First-principles data

crystal, space group, case, functional, remark, result, measured
Al3GaO8Zn2, R-3m, +2.4% biaxial strain parallel to (0001), BLYP+U, -, computed smallest direct gap 3.742 eV, -
AgMg2AlS4, I-42m, -, GGA-PBEsol, -, elastic constant C13 56.55 GPa; elastic constant C33 76.38 GPa; elastic constant C44 26.81 GPa; Poisson's ratio (Hill average) 0.363; longitudinal speed of sound in a polycrystal 5.498 km/s; transverse speed of sound in a polycrystal 2.550 km/s, -
Cd7S2Te5, R3m, -, PET-MAD-S 1.6 (machine-learned potential), -, volume 32.2 Å³/atom, -
OSn, Pmn21, -2% biaxial strain parallel to (001), HSE06, -, computed band gap 1.95 eV, "unstrained OSn (P4/nmm): band gap = 0.7 eV (indirect, optical absorption)"
Al4CuPt2Rh, P4mm, -, PET-OMat-S (machine-learned potential), without LO-TO splitting, top optical phonon 359 cm-1, -
Ba2HfO6Pt, Fm-3m, -, r²SCAN, -, energy of formation -2.70 eV/atom, -
BaCaInZn, F-43m, -, PET-OMat-S (machine-learned potential), -, lowest optical phonon at the zone centre (negative if imaginary) 55.20 cm⁻¹, -
Al4As4InSb, Imm2, +1% biaxial strain parallel to (001), HSE06, -, computed smallest direct gap 1.632 eV, -